Calculated properties

With rSCAN, we obtain for InGaBAl$_{3}$P$_{6}$ (space group No. 8) (remark: doubtful: it includes the strain energy of another functional's geometry) an alloy formation enthalpy from the Cm parent compounds InGa$_{2}$Al$_{3}$P$_{6}$ and InB$_{2}$Al$_{3}$P$_{6}$ of 28.87 meV/atom.